Simulation summary

ZrNi6Zn [P-6m2] by SevenNet-l3i5 (machine-learned potential) -> modulus of rigidity (Hill average) 52.15 GPa, Young's modulus E in the Hill approximation 143.0 GPa, C11 249.8 GPa, C12 158.0 GPa, C13 138.9 GPa, C33 292.9 GPa
Hf11Mo [Immm] by DFT-PBEsol -> lowest zone-center optical phonon frequency (negative if imaginary) 30.14 cm-1
SrZnSn [P-6m2, #187] by HSE03 -> mean density of states in a window of roughly ±0.2 eV centred on EF 0.357 states/eV per atom
HfV₂N [Cmmm, #65] by r2SCAN+rVV10 -> mean density of states in a window of roughly ±0.2 eV centred on EF 0.937 states/eV per atom, avg. Fermi velocity vF 2.106 10⁵ m/s